First-principles data

r2SCAN run on CeRu4P12 (Im-3, cubic), (1 1 0) slab, a half layer of P termination above P, from the bulk band edges finished: electron affinity = 4.94 eV
HSE06 run on BN (F-43m), (110) surface, ending in half a plane of BN over BN, from the bulk band edges finished: electron affinity = 1.42 eV; vs experimental value: BN (cubic, F-43m): electron affinity = -0.3 eV
r2SCAN+rVV10 run on ordered Mg0.25Hg0.25Cd0.5Se (I-42m, tetragonal), (0 0 1) slab, a half layer of Cd termination above 2 Se, from the bulk band edges finished: electron affinity = 4.63 eV
r2SCAN run on CsNbB2O6 (Pmn21, orthorhombic), (0 1 0) slab, O termination above Cs and Nb, from the bulk band edges finished: electron affinity = 2.26 eV